According to DFT (r2SCAN), an O atom (bonded to 1 In and 3 Zn; 2.54 Å from the defect) at an O vacancy holding two H (charge +2; as one H on metal and a hydroxyl; the missing O was bonded to 2 In and 2 Zn; nearest metals In at 2.1 Å, In at 2.1 Å, Zn at 2.2 Å, Zn at 2.5 Å and Ga at 3.4 Å) in InGaZnO4 quenched into the amorphous state at 3 K ps⁻¹ (remark: not checked against measurements; a learned potential made the glass; without the cell's charged background, about 0.2 eV higher per unit of positive charge; with the core hole its sign may differ) has an O 1s binding energy shift without final-state effects, relative to the O average in the defect-free film of 0.55 eV and an O 1s BE shift (initial state only, same atom, defective minus pristine) of 0.89 eV.
According to DFT (r2SCAN), an O atom (bonded to 3 In and 1 Ga; 3.22 Å from the defect) at an O vacancy (charge 0; the missing O was bonded to 3 In and 1 Ga; nearest metals In at 2.0 Å, In at 2.1 Å, In at 2.1 Å, Ga at 2.3 Å and Ga at 4.0 Å) in amorphous In-Ga mixed oxide with a molar In-to-Ga ratio of 2:1 (remark: not checked against measurements; a learned potential made the glass; it may ionize in a larger cell; with the core hole its sign may differ) has an O 1s binding energy shift without final-state effects, relative to the O average in the defect-free film of 0.24 eV and an O 1s BE shift (initial state only, same atom, defective minus pristine) of 0.13 eV.
At the DFT (r2SCAN) level, an O atom (neighbours Ga at 1.81 Å (which has 4 O), Zn at 2.06 Å (5 O), In at 2.23 Å (6 O), In at 2.31 Å (6 O); 2.72 Å from the defect) at an O vacancy (charge +2; the missing O was bonded to 1 In, 2 Ga and 1 Zn; nearest metals Zn at 2.4 Å, Ga at 2.5 Å, In at 2.8 Å, Ga at 2.9 Å and Ga at 3.5 Å) in amorphous indium gallium zinc oxide with an atomic ratio of In:Ga:Zn = 3:2:1 (remark: not checked against measurements; a learned potential made the glass; without the cell's charged background, about 0.2 eV higher per unit of positive charge; with the core hole its sign may differ) shows an O 1s binding energy shift without final-state effects, relative to the O average in the defect-free film of 0.67 eV and an O 1s BE shift (initial state only, same atom, defective minus pristine) of 0.52 eV.
At the DFT (r2SCAN) level, an O atom (neighbours Ga at 1.86 Å (which has 4 O), Ga at 1.89 Å (5 O), In at 2.13 Å (4 O); 3.47 Å from the defect) at interstitial H (charge -1; as H on metal; nearest metals Ga at 1.6 Å, In at 1.9 Å, Ga at 2.9 Å, Ga at 3.3 Å and In at 3.6 Å) in amorphous In-Ga mixed oxide with a molar In-to-Ga ratio of 1:2 (remark: not checked against measurements; a learned potential made the glass; usually not the lowest form at this charge; without the cell's charged background, about 0.2 eV higher per unit of positive charge; with the core hole its sign may differ) shows an O 1s binding energy shift without final-state effects, relative to the O average in the defect-free film of 0.22 eV and an O 1s BE shift (initial state only, same atom, defective minus pristine) of 0.52 eV.